First-principles data

Compound  Space group  System  Method  Remark  Result
diamond cubic Si  Fd-3m  interstitial Zr, charge 0, spin 1, about C3v symmetry, nucleus: Si with 4 Si at 2.34 to 2.47 Å and 1 Zr at 2.78 Å, 2.78 Å from the atom with the most spin, mean of 3 alike  r2SCAN on HSE06 geometries  the ground state is unsure; not fully relaxed  ∫(ρ↑ − ρ↓) dV over the atom's Voronoi cell 0.124 electrons
gas-phase reaction Cu(allyl) → Cu + allyl  -  -  r2SCAN-D4//PBE0-D3(BJ)  not checked against measurements  bond dissociation enthalpy at 298 K 178.1 kJ/mol